| Compound | Space group | Case | Functional | Remark | Result |
|---|---|---|---|---|---|
| CO adsorbed on the α-quartz SiO2 (0001) surface (9.7 geminal silanols nm⁻²) | - | molecular adsorption, coverage 0.70 nm⁻² | ωB97M-V//r²SCAN+rVV10 | the same calculation in r2SCAN+rVV10 missed its lab check | adsorption energy (negative if bound) -0.17 eV |
| non-crystalline In-Zn oxide of metal composition In:Zn = 1:3 | - | O atom (bonded to 2 In and 2 Zn; 3.95 Å from the defect) at an O vacancy (charge +2; the missing O was bonded to 1 In and 3 Zn; nearest metals Zn at 2.0 Å, Zn at 2.3 Å, In at 2.6 Å, Zn at 2.7 Å and Zn at 3.3 Å) | DFT-r2SCAN | not checked against measurements; a learned potential made the glass; without the cell's charged background, about 0.2 eV higher per unit of positive charge; with the core hole its sign may differ | initial-state ΔBE(O 1s) vs. the O mean in the defect-free film 0.10 eV; O 1s binding energy shift in the initial-state approximation, relative to the same atom without the defect -0.03 eV |
| unimolecular decomposition of SBr2(g) to SBr(g) and Br(g) | - | - | ωB97M-V//ωB97X-D3(BJ) | not checked against measurements | energy required to break the bond at T = 0 K 2.02 eV |
| gas-phase electron-impact dissociative ionization P(CF3)2 + e⁻ → CF3⁺ + P(CF3) + 2e⁻ | - | - | ωB97M-V//ωB97X-D3(BJ) | not checked against measurements | thermochemical threshold at 0 K 11.79 eV |
| GaN (wurtzite), Zn content 8.33% and Si content 8.33% of cation sites | - | (0001) film, biaxial strain ε = 0%, one quasi-random cation arrangement in a Ga40Zn4Si4N48 cell | DFT (LDA) | not checked against measurements | static relative permittivity εr normal to c at constant strain 9.99; static dielectric constant along c at fixed strain 11.09 |
| a-InGaZnO4 cooled at a rate of 270 × 10¹² K/s | - | O atom (bonded to 2 Ga and 2 Zn; 2.48 Å from the defect) at interstitial H (charge +1; as a hydroxyl; nearest metals Ga at 2.3 Å, Zn at 2.5 Å, Zn at 2.6 Å, Ga at 2.6 Å and Zn at 2.8 Å) | LAK on r²SCAN geometries | such values missed their lab check; a learned potential made the glass; includes a lasting rearrangement of the glass | NQCC C_Q for ¹⁷O 3.57 MHz |
| one Mg atom filling a single Co vacancy 0.9 Å beneath the Co/Si-terminated (100) facet of CoSi | - | Mg shifts off the site during geometry optimization | RPBE on rescaled rev-vdW-DF2 geometries | the same calculation in rev-vdW-DF2 missed its lab check on pure metals; the clean slab may be magnetic | Mg-for-Co substitutional energy E_subst (reference states: pure solid Mg, pure ferromagnetic solid Co) 0.76 eV |
| bare Ru(0001) | - | surface Ru atom (bonded to H and 9 Ru, and to C of the adsorbate; 0.1 Å above the adsorbate-free surface's top heavy atom; one of 2 alike) beside the adsorbed product of the step Me* → CH2* + H* (earlier: Me is adsorbed alone), coverage 0.99 per nm² | PBEsol ΔSCF on r²SCAN+rVV10 geometries | the product may have lower forms | Ru 3d5/2 binding energy (referenced to the Fermi level, calibrated to one measured line) 279.80 eV; EB(Ru 3d5/2) − EB(substrate Ru 3d5/2) -0.20 eV |
| gas-phase reaction MoOBr3 → MoBr3 + O | - | - | a collision-limit estimate on CCSD(T)//PBE0-D3(BJ) with Lindemann falloff | not checked against measurements | log10 of the upper limit to the rate constant in s⁻¹ at 300 °C in 100 Pa of N2 -37.2 |
| an extra Al atom in amorphous HfO2 | - | charge +1, mean over cells | PBEsol on r²SCAN geometries | not checked against measurements; a learned potential made the glass; charge or spin leaves the guest in some cells; may be too low, as a lower state was found; a lower path may be missing | energy barrier to migrate 10 Å from the most stable site 3.42 eV |
| Hf0.5Zr0.5O2 (polar orthorhombic Pca2₁) doped with Gd on 6.25% of the cation sublattice and charge-balanced by vacancies on 1.56% of O sites | - | 0% biaxially strained (001) film, disorder represented by a single Hf15Zr15Gd2O63 SQS, concerted polarization flip, polar and spacer layers exchanging roles | r²SCAN+rVV10 | this method missed its lab check; real films switch at far lower fields | intrinsic coercive field from the maximum slope of the switching path, forward 10.9 MV/cm; ideal coercive field from the steepest point of the switching energy profile, backward 7.2 MV/cm |
| H-terminated Si0.5Ge0.5(100)-(2×1) (one H per dimer atom) | - | reaction aniline → NHPh* + H* (by N-H scission, opening one of the surface's Si-Ge bonds), 1.22 nm² surface unit cell | rev-vdW-DF2//r²SCAN+rVV10 | not checked against measurements; one random arrangement of the alloy | reaction energy from the separated reactants to the adsorbed products -0.41 eV |
| tetragonal polymorph of Hf0.5Zr0.5O2 (P42/nmc) with silicon replacing 6.25% of the host cations | - | film constrained in plane to the (111) net of the polar phase, biaxially strained by -2%, own lowest-energy orientation, alloy modeled by one Hf15Zr15Si2O64 SQS | r²SCAN+rVV10 | not checked against measurements; the tetragonal cell is distorted, and is tetragonal only on average | shortest lattice parameter of the pseudocubic cell 5.047 Å; middle pseudocubic lattice parameter 5.086 Å; largest pseudocubic lattice parameter 5.211 Å |
| amorphous HfO2 network | - | reaction Hf-O + CH3OH → Hf-OCH3 + H-O of one molecule with one Hf-O bond, one bond chosen as representative, 2.2 Å long, coordination 8 O at the attacked Hf and 3 Hf at the leaving O, angles to the bond at that O 103° and 144° | r²SCAN+rVV10 | barely checked against measurements; a learned potential made the glass; other bonds change too; probably about 0.2 eV too low, to judge by coupled cluster on molecules; the search is unsure in glasses with a metal; the attacked bond doesn't fully break | relative TS energy ΔETS (w.r.t. the gas-phase reactant and guest-free glass) 4.28 eV |
| Cl2 on the Si(100)-(2×1):F surface, one F on every dimer atom | - | molecular adsorption, coverage 0.85 nm⁻² | HSE06-D3//r²SCAN+rVV10 | not checked against measurements; at best metastable, as a reacted form is lower in r2SCAN+rVV10 | adsorption energy (negative if bound) -0.20 eV |
| He + Ba system (two neutral atoms in free space) | - | spin-polarized (unrestricted), lowest state found | scalar-relativistic r²SCAN | - | mean-square total spin ⟨S²⟩ at a distance of 0.1 Å 2.50; mean-square total spin ⟨S²⟩ at a distance of 0.125 Å 0.00; mean-square total spin ⟨S²⟩ at a distance of 0.15 Å 0.00; mean-square total spin ⟨S²⟩ at a distance of 0.2 Å 2.00; mean-square total spin ⟨S²⟩ at a distance of 0.25 Å 2.00; mean-square total spin ⟨S²⟩ at a distance of 0.3 Å 2.00 |
| cubic elemental rhodium | Fm-3m | freestanding 0.22-nm-thick (111)-oriented thin film, 1 ML, T = 300 K, I ∥ [10-1] | DFT-r2SCAN | not checked against measurements; magnetic here, unlike the bulk, perhaps spuriously | ballistic-limit G/W 9.22 G₀/nm; ballistic conductance per unit area 3.25 ×10¹⁵ S/m²; Sharvin conductance per unit area relative to the bulk value 1.41; σ/σ_bulk (same constant τ) 1.48; ratio of majority-spin to total ballistic conductance 30 % |
| gas-phase reaction HfCpCl3 + B(OH)(OSiH3)2 → Hf(OB(OSiH3)2)CpCl2 + HCl | - | second reactant: a molecular model of boron's hydroxyl; surface modeled: silica | ωB97M-V//ωB97X-D3(BJ) | - | Eckart transmission coefficient for the highest-energy transition state at 100 °C 1.1; Eckart transmission coefficient for the highest-energy transition state at 200 °C 1; Eckart transmission coefficient for the highest-energy transition state at 300 °C 1; Eckart transmission coefficient for the highest-energy transition state at 400 °C 1 |
| gas-phase dissociative ionization e⁻ + Ir(OMe) → Ir + OCH3⁺ (rearranged) + 2 e⁻ | - | - | CCSD(T)//ωB97X-D3(BJ) | not checked against measurements | thermochemical threshold at 0 K 10.04 eV |
| O vacancy near the interface between amorphous HfO2 and monolayer WS2, HfO2 on top | - | 3.2 Å into the amorphous HfO2 from interface 1, total charge +1, reaction: H in the O vacancy → the vacancy + H on a nearby anion | HSE06+D3(BJ) + transition-state theory with a kT/h prefactor | one path at one site in one model; the products have a lower arrangement; not checked against measurements | log10 of the ZPE-corrected reverse rate constant in s⁻¹ at 125 °C 8.8; log10 of the ZPE-corrected reverse rate constant in s⁻¹ at 400 °C 10.7 |
| gaseous Hf(OtBu)2⁺ | - | doublet, cation of: bis(tert-butoxo)hafnium | ωB97X-D3(BJ) | - | Hirshfeld charge on Hf 1.00 e; Hirshfeld charge on each tert-butoxo ligand 0.00 e; Hirshfeld atomic spin population of hafnium 0.97; Hirshfeld spin population on each tert-butoxo ligand 0.02 |
| dissociation of adsorbed CCCC into 2 adsorbed C2 on the Al/Sc-terminated Al3Sc(111) surface | - | - | harmonic transition-state theory on r²SCAN+rVV10//rev-vdW-DF2 | the same calculation in rev-vdW-DF2 missed its lab check on barriers | log10 of the forward rate constant in s⁻¹ at 200 °C 6.0; log10 of the forward rate constant in s⁻¹ at 300 °C 7.2; log10 of the forward rate constant in s⁻¹ at 400 °C 8.1 |
| β-Ga2O3:W (C2/m) with [W] = 3.2×10²¹ cm⁻³ (8.33% of the Ga sites) | - | periodically repeated neutral dopants, site with 6 O neighbors and point symmetry m, r2SCAN lattice constants of the pristine host, no SOC | HSE06 on r²SCAN geometries | not checked against measurements | calculated mean energy of the majority-spin W d level in the gap (above the valence band edge) 3.62 eV; calculated bottom of the majority-spin W d level in the gap (above the valence band edge) 3.17 eV; calculated top of the majority-spin W d level in the gap (above the valence band edge) 3.84 eV; filling of the majority-spin W d level in the gap 100 %; share on W of the majority-spin W d level in the gap 79 % |
| W | Im-3m | kink in the step along [001] on the (110) surface, unreconstructed, from the vicinal (10 5 -1) surface with kinks 7.9 Å apart and terraces 6.7 Å wide, mean over the W atoms with 13 neighbours within 3.28 Å | DFT-PBEsol | - | outward displacement from the bulk position normal to the vicinal surface 0.01 Å; average bond length change relative to bulk -0.6 %; centre of gravity of the occupied d states referenced to the Fermi energy -3.05 eV |